First-principles data

Q: What does LAK on r²SCAN geometries give for an H atom (neighbours In at 1.71 Å (which has 3 O), In at 2.33 Å (5 O); nearest O at 2.25 and 2.77 Å) at an O vacancy holding one H (charge -1; as H on metal; the missing O was bonded to 3 In and 1 Zn; nearest metals Zn at 1.6 Å, In at 1.9 Å, In at 2.4 Å, In at 2.4 Å and Ga at 3.5 Å) in InGaZnO$_4$ (amorphous) (remark: such values missed their lab check, which had only other elements; a learned potential made the glass; metals trap two of the electrons, and in HSE06 such forms are almost never as stable as charge +1)?
A: The ²H C_Q is 0.072 MHz and the asymmetry parameter of the nuclear quadrupole interaction is 0.11.

Q: What does r²SCAN+rVV10 give for the band of the C-H stretch of CH2 bonded to C and N (the lower in wavenumber of 2 such; one mode per cell) at the reacting site after the step Si-H* + Hf(NEtMe)4 → Si-NEtMe* + HfH(NEtMe)3 on 2×1-reconstructed (100) face of silicon with one hydrogen atom chemisorbed on every dimer atom (1.2 nm² cell) (remark: not checked against measurements; this method's intensities are noisy on Si and Ge, and weak ones by twofold or more; the product may have lower forms)?
A: The infrared intensity per cell for polarization perpendicular to the surface is 0.7 km/mol.

Q: What does r²SCAN+rVV10 give for a regular Al-O bond near the interface of amorphous Al2O3 on amorphous InGaZn4O7 (2.9 Å into the amorphous Al2O3 from interface 1, total charge 0, reaction: Al-O + H2 → Al-H + H-O) (remark: one path at one site in one model; the reactants have a lower arrangement; not checked against measurements)?
A: The E$_{TS}$ − E$_{IS}$ is 0.14 eV and the ΔE$_{rxn}$ is 0.00 eV.

Task: estimate the optB88-vdW//rev-vdW-DF2 result for CF$_3$C(O)CC(CF$_3$)O on Ir(211) (remark: the same calculation in rev-vdW-DF2 missed its lab check).
Answer: E$_f$ (vs. H$_2$O(g), CH$_4$(g), HF(g), H$_2$(g)) 7.88 eV

Q: What does RPBE give for B inserted interstitially at a Σ3 symmetric tilt grain boundary in BCC Mo (boundary plane (111), tilt axis [1$\bar{1}$0]) (one B atom per 0.17 nm² of boundary, pulled along its normal at 0 K with the lateral lattice held, 30-site bicrystal 4.5 Å across at its narrowest with boundaries 14 Å apart, strain counted from the clean bicrystal's length, tension positive) (remark: not fully relaxed)?
A: The σ$_{nn}$(ε = 17.25%) is 19.4 GPa.

Task: estimate the r²SCAN result for interstitial O in amorphous In-Ga-Zn oxide (In:Ga:Zn = 1:4:1) (at a site where it rests at charge 0 as a peroxide ion, with O bonded to Ga at 1.92 Å, Ga at 1.95 Å, and O bonded to Ga at 2.03 Å, Zn at 2.06 Å) (remark: a learned potential made the glass; not checked against measurements, and a related check on crystals missed; a single hole may be bound too weakly; one site in one model).
Answer: acceptor level (0/−1) below E$_c$ 0.63 eV, double acceptor level (−1/−2) below E$_c$ 0.94 eV, acceptor level (0/−1) above E$_v$ 1.26 eV and double acceptor level (−1/−2) above E$_v$ 0.95 eV

Task: estimate the scalar-relativistic PBE0 result for an isolated pair of neutral Li and Ca atoms (lowest electronic state found, spin-unrestricted) (remark: unlike r2SCAN's).
Answer: net number of unpaired electrons at 1.1 Å 1, net number of unpaired electrons at 1.2 Å 1, net number of unpaired electrons at 1.3 Å 1, net number of unpaired electrons at 1.4 Å 1, net number of unpaired electrons at 1.5 Å 1 and net number of unpaired electrons at 1.6 Å 1

Q: What does r²SCAN+rVV10 give for a free-standing (011) film of 8 cation layers cut from polar orthorhombic (Pca21) ZrO2 (polar axis c, with 1 × (O added as a peroxide) on each face per 38 Å² cell, faces named by its polarization as cut) (remark: not checked against measurements; the film left that phase as it relaxed, and what it became depends on the search)?
A: The excess stress per surface in the direction of the 5.27 Å cell edge (positive values tensile) is -4.11 N/m, the half the slab's total excess 2D stress perpendicular to the 5.27 Å lattice vector (tensile positive) is 5.41 N/m and the magnitude of the excess shear stress per face along the 5.27 Å cell edge is 0.01 N/m.

Q: What does scalar-relativistic MP2 give for the Al–Co pair (neutral atoms, isolated) (lowest electronic state found, relative to the separate atoms) (remark: not checked against measurements)?
A: The interaction potential at an internuclear distance of 0.15 Å is 11780.8 eV, the interaction potential at an internuclear distance of 0.2 Å is 6740.6 eV, the interaction potential at an internuclear distance of 0.25 Å is 4306.0 eV, the interaction potential at an internuclear distance of 0.3 Å is 2826.0 eV, the interaction potential at an internuclear distance of 0.35 Å is 1901.1 eV and the interaction potential at an internuclear distance of 0.4 Å is 1323.5 eV.

Task: estimate the r²SCAN+rVV10 result for the reaction Hf* + F* + Hhfac(g) → Hf(hfac)* + HF(g) at a top Hf atom (originally bonded to 6 F) on amorphous-phase HfF$_4$ (1.39 nm² cell) (remark: not checked against measurements; one site of one small amorphous model).
Answer: ΔE of ligand uptake -0.64 eV

Q: What does ωB97X-D3(BJ) give for gaseous BCl3(thf) (name: trichloro(tetrahydrofuran)boron)?
A: The B Hirshfeld charge is 0.10 e, the Hirshfeld q$_{min}$(Cl) is -0.17 e, the highest Hirshfeld charge on any Cl atom is -0.15 e and the Hirshfeld charge on the tetrahydrofuran ligand is 0.39 e.

Task: estimate the r²SCAN+rVV10 on r²SCAN geometries result for amorphous WO$_3$ with one added Cu atom (Fermi level at mid-gap) (remark: not checked against measurements; a learned potential made the glass).
Answer: q of the most stable charge state 2 e